Computed values

[HISS] FrRbMnF6 (space group F-43m, no. 216), (110) face, 12.5 Å thick layer: magnetic moment per atom = 0.33 Bohr magnetons per atom
[r²SCAN] CoO (space group P63mc, no. 186), (10-10) face, 9.3 Å thick layer (remark: not the ground state): magnetic moment per atom = 1.42 Bohr magnetons per atom
[r²SCAN] VSn2 (space group P6222, no. 180): magnetic moment per atom = 0.33 Bohr magnetons per atom
[DFT-LDA] AgMnO2 (space group C2/m, no. 12) (remark: not the ground state): magnetic moment per atom = 0.99 Bohr magnetons per atom
[HSE] Co2PtNiCu4 (space group P3m1, no. 156), (11-20) face, 5.1 Å thick layer: magnetic moment per atom = 0.61 Bohr magnetons per atom
[HSE12s] FePt2 (space group I4/mmm), (001) surface, 11.3 Å film: magnetic moment per atom = 1.32 Bohr magnetons per atom
[r²SCAN] CrPd2Au6 (space group C2/m, no. 12), (010) face, 6.0 Å thick layer (remark: not the ground state): magnetic moment per atom = 0.50 Bohr magnetons per atom
[HISS] MgSc2Co (space group P4/mmm, no. 123), (110) face, 6.6 Å thick layer: magnetic moment per atom = 0.09 Bohr magnetons per atom
[HSE] Ca2MnI6 (space group P-31m, no. 162): magnetic moment per atom = 0.56 Bohr magnetons per atom
[r²SCAN] MnRuIrGe (space group F-43m, no. 216), (110) face, 8.5 Å thick layer: magnetic moment per atom = 0.89 Bohr magnetons per atom
[HSEsol] MnSi2, (001) film, about 15 Å thick, with gold in place of the outermost silicon: magnetic moment per atom = 0.67 Bohr magnetons per atom
[HISS] ordered MnAs0.5Sb0.5 (space group P-6m2, no. 187): magnetic moment per atom = 2.01 Bohr magnetons per atom
[HSE] Fe2Si (space group P-3m1, no. 164), (11-20) face, 5.8 Å thick layer: magnetic moment per atom = 1.79 Bohr magnetons per atom
[PBEsol+U] Mg2NiO3 (space group P-3m1, no. 164): magnetic moment per atom = 0.33 Bohr magnetons per atom
[r2SCAN-L] FePd2Se2 (space group Ibam, no. 72): magnetic moment per atom = 0.14 Bohr magnetons per atom
[r²SCAN] VWO5 (space group P4/n): magnetic moment per atom = 0.14 Bohr magnetons per atom